According to DFT (r2SCAN), Zn at the Cu(111)/Al-terminated wurtzite AlN(0001) coincidence interface (minimum-energy site, areal solute density 1/0.72 nm⁻², commensurate 13:9 surface cells, θ = 13.9°, ε(AlN) = -2.2%, -2.2%) (remark: an idealized interface, with no sites tried inside the AlN) has a d_min(Zn-Cu) at the Zn solute of 2.54 angstrom, a Bader charge on the Zn solute atom of 0.25 e and a Voronoi volume V_V of solute Zn of 11.9 Å³.